DFT (PBE) run on hexagonal SmNi3Ge2 (space group No. 191) finished: heat of formation = -0.5 eV atom⁻¹
r2SCAN meta-GGA run on tetragonal SrVH2O (space group No. 140) finished: heat of formation = -1.4 eV atom⁻¹
r2SCAN meta-GGA run on trigonal Na2AuAs (space group No. 152) finished: heat of formation = -0.6 eV atom⁻¹
r2SCAN meta-GGA run on hexagonal YOs3B2 (space group No. 191) finished: heat of formation = -0.4 eV atom⁻¹
r2SCAN meta-GGA run on orthorhombic LaGdC4 (space group No. 65) finished: heat of formation = -0.3 eV atom⁻¹
r2SCAN+rVV10 run on Cu3PtTe2I3 (space group P-3m1) finished: heat of formation = -0.2 eV atom⁻¹
r2SCAN+U run on LiNiFeO3 (space group Pm) finished: heat of formation = -1.7 eV atom⁻¹
r2SCAN+rVV10 run on AFI-type AlPO4 finished: heat of formation = -2.8 eV atom⁻¹; vs experiment: AlPO4 (phase not stated): formation enthalpy -1733.8 kJ/mol (single crystal, 298 K)
DFT (PBE) run on hexagonal Dy3Co11B4 (space group No. 191) finished: heat of formation = -0.4 eV atom⁻¹
r2SCAN+rVV10 run on SiCl2 (space group Pnma) finished: heat of formation = -1.2 eV atom⁻¹
DFT (PBE) run on trigonal CsBaLuI6 (space group No. 149) finished: heat of formation = -1.6 eV atom⁻¹
r2SCAN meta-GGA run on orthorhombic Ba6Au2Pb (space group No. 71) finished: heat of formation = -0.6 eV atom⁻¹